DFT-PBE run on ThCr2Si2-type BaCo2As2 (I4/mmm) finished: V/N = 20.0 Å3/atom
optB86b-vdW run on ordered W₀.₅Mo₀.₅SSe (P6̄m2), biaxial ε_∥ = +2.4%, (0001) plane finished: V/N = 19.9 Å3/atom